At the DFT-PBEsol level, a neutral hydrogen interstitial defect (Hᵢ) in NiAg₈ (I4/mmm) (27-site supercell, all Δμ = 0 relative to the elemental phases) shows a formation energy E_f of 0.0 eV. According to DFT-PBEsol, a neutral native tellurium interstitial (Teᵢ) in ordered Cd₀.₂Zn₀.₈Te (I4̄) (30-site supercell, all Δμ = 0 relative to the elemental phases) has a formation energy E_f of 2.2 eV. According to DFT-PBEsol, a neutral selenium-site vacancy (V_{Se}) (site 8 of 8) in Pb₄Cd₃SnSe₈ (Pm) (32-site supercell, all Δμ = 0 relative to the elemental phases) has a formation energy E_f of 2.1 eV. At the MACE-MPA-0 (machine-learned potential) level, a neutral silver-site vacancy (V_{Ag}) (14-fold site) in SrAg₉Zn₃ (P1̄) (26-site supercell, all Δμ = 0 relative to the elemental phases) shows a formation energy E_f of 0.7 eV.